Formula & Symmetry & Case & experiment & Theory & Remark & Result \\
\hline
Pb$_{2}$Sn$_{2}$Se$_{2}$TeS & #8 & - & - & MACE-MPA-0 (machine-learned potential) & - & transverse speed of sound in a polycrystal 1.393 km/s; elastic Debye temperature 149.4 K \\
Nb$_{2}$AuC & #166 & - & - & hybrid DFT (HSE06) & - & energy of formation -0.52 eV/atom \\
TlSiS3 & P-31m & +1% biaxial strain in the (0001) plane & - & rVV10 & - & energy relative to the unstrained cell 1.480 meV/atom; mean in-plane stress, positive in tension 0.996 GPa \\
Sc$_{4}$In$_{2}$C & #139 & - & - & MACE-MPA-0 (machine-learned potential) & without LO-TO splitting & top optical phonon 438 cm-1 \\
MnMoAl & #129 & - & - & DFT (r2SCAN) & - & elastic constant C33 278.6 GPa; elastic constant C44 103.6 GPa; Poisson's ratio (Hill average) 0.284; longitudinal speed of sound in a polycrystal 6.702 km/s; transverse speed of sound in a polycrystal 3.679 km/s; elastic Debye temperature 512.9 K \\
RbNaCdO2 & C2/m & - & - & AM05 & - & mean electron mass 0.28 m_e \\
LaPtAs & #63 & - & - & hybrid DFT (HSE06) & - & density of states within about 0.4 eV of the Fermi level 0.258 states/eV per atom \\
Sr$_{2}$Pd$_{2}$Ag & #71 & [010]–[100] shear strain: +2.25% & - & DFT (r2SCAN) & without LO-TO splitting & top optical phonon 158 cm-1 \\
wurtzite ZnSe & P63mc & +0.5% uniaxial strain along [11-20] & unstrained ZnSe (wurtzite, P63mc): a = 3.996, c = 6.55 Å, density = 5.266 g/cm³ & DFT (r2SCAN) & - & lattice constant a 3.998 Å; lattice constant c 6.566 Å; density 5.256 g/cm³; mean distance to the nearest neighbour 2.453 Å; shortest distance from Zn to its first shell of neighbours 2.453 Å; longest distance from Zn to its first shell of neighbours 2.458 Å \\
rhombohedral potassium metaniobate & - & biaxial ε$_{∥}$ = -1%, (11-20) plane & - & GW (G0W0@HSE06) & - & calculated band gap 3.90 eV \\
Tl2VF6 & Fm-3m & +0.8% uniaxial strain along [111] & - & MACE-MPA-0 (machine-learned potential) & without LO-TO splitting & top optical phonon 578 cm-1 \\
MgAu$_{2}$S$_{4}$ & #88 & - & - & DFT (r2SCAN) & doubtful: two programs disagree under PBEsol & mean electron mass 1.14 m_e \\
CdZn3SeTe2S & Pm & - & - & rMGGAC & - & mean electron mass 0.20 m_e \\
Al$_{5}$NP$_{4}$ & #82 & - & - & GFN1-xTB (tight binding) & - & lowest optical phonon at the zone centre (negative if imaginary) 133.6 cm⁻¹ \\
Ga$_{3}$AlPAs$_{3}$ & #160 & biaxial ε$_{∥}$ = +1.2%, (11-20) plane & - & DFT (PBEsol) & - & lowest optical phonon at the zone centre (negative if imaginary) 49.91 cm⁻¹ \\
BaIrRhO6 & P312 & +1% uniaxial strain along [0001] & - & DFT (r2SCAN) & - & volume 15.0 Å³/atom \\